First-principles data

Task: estimate the PBEsol result for the band of the skeletal bend at C bonded to three C and Hf (mixed with the skeletal bend at CH bonded to two C and Hf; 2 modes per cell) at the reacting site after the step O-H* + Hf(MeCp)2Me(OMe) → O-Hf(MeCp)2Me* + MeOH on α-cristobalite SiO₂(101) with a single-silanol density of 4.9 nm⁻² (cell covering 1.6 square nanometres) (remark: not checked against measurements; the product may have lower forms; rough, from few k-points).
Answer: infrared intensity (per cell, summed over both in-plane directions) 6.3 km/mol